| formula | space group | method | remark | result |
|---|---|---|---|---|
| PdAl2 | Fm-3m | RPBE//rev-vdW-DF2 | not checked against measurements; counts from a falsely ferromagnetic state of an element | harmonic free energy of formation at 200 °C -0.588 eV/atom; harmonic free energy of formation at 300 °C -0.586 eV/atom; harmonic free energy of formation at 400 °C -0.584 eV/atom |
| HfB12 | Fm-3m | optB88-vdW//rev-vdW-DF2 | not checked against measurements | harmonic free energy of formation at 200 °C -0.209 eV/atom; harmonic free energy of formation at 300 °C -0.212 eV/atom; harmonic free energy of formation at 400 °C -0.214 eV/atom |
| monoclinic MoO2 | P21/c | RPBE//rev-vdW-DF2 | not checked against measurements | harmonic free energy of formation at 200 °C (from solid Mo and O2 gas at 1 bar) -1.411 eV/atom; harmonic free energy of formation at 300 °C (from solid Mo and O2 gas at 1 bar) -1.348 eV/atom; harmonic free energy of formation at 400 °C (from solid Mo and O2 gas at 1 bar) -1.285 eV/atom |
| TaP | I41md | RPBE//rev-vdW-DF2 | not checked against measurements | harmonic free energy of formation at 200 °C (from solid Ta and black phosphorus) -0.897 eV/atom; harmonic free energy of formation at 300 °C (from solid Ta and black phosphorus) -0.888 eV/atom; harmonic free energy of formation at 400 °C (from solid Ta and black phosphorus) -0.880 eV/atom |
| HfBr3 | P63/mcm | rev-vdW-DF2 | not checked against measurements; has imaginary modes; open d shells are described poorly without a U | harmonic free energy of formation at 200 °C (from solid Hf and Br2 gas at 1 bar) -1.249 eV/atom; harmonic free energy of formation at 300 °C (from solid Hf and Br2 gas at 1 bar) -1.191 eV/atom; harmonic free energy of formation at 400 °C (from solid Hf and Br2 gas at 1 bar) -1.135 eV/atom |
| Ir3Si4 | Pnma | r2SCAN+rVV10//rev-vdW-DF2 | not checked against measurements | harmonic free energy of formation at 200 °C -0.693 eV/atom; harmonic free energy of formation at 300 °C -0.693 eV/atom; harmonic free energy of formation at 400 °C -0.692 eV/atom |
| HfBr4 | C2/c | RPBE//rev-vdW-DF2 | not checked against measurements; has imaginary modes | harmonic free energy of formation at 200 °C (from solid Hf and Br2 gas at 1 bar) -1.080 eV/atom; harmonic free energy of formation at 300 °C (from solid Hf and Br2 gas at 1 bar) -1.019 eV/atom; harmonic free energy of formation at 400 °C (from solid Hf and Br2 gas at 1 bar) -0.960 eV/atom |
| Hf3P | P42/n | RPBE//rev-vdW-DF2 | not checked against measurements | harmonic free energy of formation at 200 °C (from solid Hf and black phosphorus) -0.753 eV/atom; harmonic free energy of formation at 300 °C (from solid Hf and black phosphorus) -0.750 eV/atom; harmonic free energy of formation at 400 °C (from solid Hf and black phosphorus) -0.746 eV/atom |
| pyrite-type SiP2 | Pa-3 | optB88-vdW//rev-vdW-DF2 | not checked against measurements | harmonic free energy of formation at 200 °C (from solid Si and black phosphorus) -0.092 eV/atom; harmonic free energy of formation at 300 °C (from solid Si and black phosphorus) -0.090 eV/atom; harmonic free energy of formation at 400 °C (from solid Si and black phosphorus) -0.087 eV/atom |
| AlB2-type TaB2 | - | optB88-vdW//rev-vdW-DF2 | not checked against measurements | harmonic free energy of formation at 200 °C -0.602 eV/atom; harmonic free energy of formation at 300 °C -0.601 eV/atom; harmonic free energy of formation at 400 °C -0.601 eV/atom |
| Nb2B3 | Cmcm | RPBE//rev-vdW-DF2 | not checked against measurements | harmonic free energy of formation at 200 °C -0.765 eV/atom; harmonic free energy of formation at 300 °C -0.762 eV/atom; harmonic free energy of formation at 400 °C -0.759 eV/atom |
| fcc ScH2 | - | r2SCAN+rVV10//rev-vdW-DF2 | not checked against measurements; counts from a magnetic state of an element, which rev-vdW-DF2 finds nonmagnetic | harmonic free energy of formation at 200 °C (from solid Sc and H2 gas at 1 bar) -0.538 eV/atom; harmonic free energy of formation at 300 °C (from solid Sc and H2 gas at 1 bar) -0.488 eV/atom; harmonic free energy of formation at 400 °C (from solid Sc and H2 gas at 1 bar) -0.439 eV/atom |
| tetragonal Mo2N | - | optB88-vdW//rev-vdW-DF2 | not checked against measurements; has imaginary modes | harmonic free energy of formation at 200 °C (from solid Mo and N2 gas at 1 bar) -0.254 eV/atom; harmonic free energy of formation at 300 °C (from solid Mo and N2 gas at 1 bar) -0.229 eV/atom; harmonic free energy of formation at 400 °C (from solid Mo and N2 gas at 1 bar) -0.204 eV/atom |
| VCl3 | R-3 | r2SCAN+rVV10//rev-vdW-DF2 | not checked against measurements; has imaginary modes; open d shells are described poorly without a U | harmonic free energy of formation at 200 °C (from solid V and Cl2 gas at 1 bar) -1.395 eV/atom; harmonic free energy of formation at 300 °C (from solid V and Cl2 gas at 1 bar) -1.335 eV/atom; harmonic free energy of formation at 400 °C (from solid V and Cl2 gas at 1 bar) -1.277 eV/atom |
| MoZn6 | Fm-3m | optB88-vdW//rev-vdW-DF2 | not checked against measurements | harmonic free energy of formation at 200 °C -0.025 eV/atom; harmonic free energy of formation at 300 °C -0.021 eV/atom; harmonic free energy of formation at 400 °C -0.016 eV/atom |
| B2 ScAl | Pm-3m | r2SCAN+rVV10//rev-vdW-DF2 | not checked against measurements; counts from a magnetic state of an element, which rev-vdW-DF2 finds nonmagnetic | harmonic free energy of formation at 200 °C -0.471 eV/atom; harmonic free energy of formation at 300 °C -0.467 eV/atom; harmonic free energy of formation at 400 °C -0.464 eV/atom |